Calculated properties

r²SCAN gives one O atom captured by the Nb monovacancy in Nb₂N in P-31m, No. 162 (O with 5 Nb and 2 N neighbors) a shortest O-Nb interatomic distance of 2.17 Å, a shortest O-N interatomic distance of 2.60 Å and an off-center displacement of O from the vacancy at the nearest ideal Nb site of 2.15 Å.